Q: What does HISS give for CoSb2O3Br2 in P-1 (remark: not the ground state)?
A: The largest local spin magnetic moment μ_spin is 2.664 Bohr magnetons.

Task: estimate the BEEF-vdW result for cubic Ni3Zn in #221.
Answer: density of states within about 0.4 eV of the Fermi energy 1.124 states/eV per atom, spin polarisation near the Fermi level -37.00 % and largest local spin magnetic moment μ_spin 0.413 Bohr magnetons

Task: estimate the PBEsol result for a (0001) film of Al (about 14 Å thick, with Ag for the outermost Al) (remark: doubtful).
Answer: density of states within about 0.2 eV of the Fermi energy 0.485 states/eV per atom

Task: estimate the LDA result for a neutral gold antisite on the magnesium site in rhombohedral SrMg2ScAu4 in #166 (supercell size: 32 atoms, reference: pure elements) (remark: doubtful: it includes the strain energy of another functional's geometry).
Answer: formation energy E_f 0.6 eV

Q: What does r²SCAN+D3(BJ)-ATM give for the orthorhombic CuGe3As4(010) surface in #31 (13.3-Å-thick slab) (remark: doubtful: it includes the strain energy of another functional's geometry)?
A: The surface energy γ is 0.6 J m-2.

Task: estimate the r2SCAN result for a neutral vacancy on the rhodium sublattice (next to 10 Mg) in triclinic Mg9LaRh3 in #2 (supercell of 26 atoms).
Answer: density of states within about 0.4 eV of the Fermi energy 0.593 states/eV per atom

Q: What does BEEF-vdW give for the orthorhombic PdIn2(010) surface in #70 (4.9-Å-thick slab)?
A: The WF is 4.3 eV.

Task: estimate the SCAN0 result for monoclinic SrPt4Sb4P2 in #9.
Answer: calculated VBM–CBM gap 1.3 eV

Task: estimate the rev-vdW-DF2 result for a neutral Ga-on-Cu antisite in Pt2CuGa in I4/mmm (32-atom cell).
Answer: density of states within about 0.4 eV of the Fermi energy 0.247 states/eV per atom

Q: What does PBEsol give for a neutral indium antisite on the antimony site (next to 2 Ga and 2 In) in monoclinic InGaAsSb in #8 (supercell of 36 atoms)?
A: The calculated energy of the lowest unoccupied state relative to the highest occupied state is 0.000 eV.

Task: estimate the PBEsol result for niobium at the titanium position (next to 6 Ge, 4 Si, 2 Ti and 2 W) in monoclinic Ti3WGe4Si4 in #3 (1 in every 6 substituted).
Answer: density of states within about 0.4 eV of the Fermi energy 0.401 states/eV per atom

Task: estimate the PBEsol result for LaFeCoB2 in I-4m2 (remark: doubtful: it relaxed to a cell whose proportions differ from the given one's by over 8%).
Answer: θD^el 468.9 K, C11 308.9 GPa, C12 82.59 GPa, C13 81.27 GPa, C33 198.5 GPa and C44 52.32 GPa